Computed values

Crystal, Space group, Theory, Energy of formation [eV per atom]
tetragonal NbK2FrO4, "I-42m, tetragonal", vdW-DF-cx, -2.24